Simulation summary

[OFR2] InLuY₂Mg₂ (P3̄m1, #164), +1.5% biaxial strain in the (0001) plane: density of electronic states g(E) within roughly 0.2 eV on either side of the Fermi level = 0.788 states/eV per atom, energy relative to the unstrained structure = 4.703 meV atom⁻¹, average of the two in-plane principal stresses (tension taken as positive) = 2.061 GPa
[LDA] CrB-type YGe: density of electronic states g(E) within roughly 0.2 eV on either side of the Fermi level = 0.486 states/eV per atom, Fermi-surface average of vF = 4.748 10⁵ m/s